DFT results

Compound & System & Theory & Remark & Vacuum work function [eV] \\
\hline
Fe2PCl & Si at the P position (Si(P)) in a sheet, with 25% silicon & DFT-PBEsol & doubtful & 5.24 \\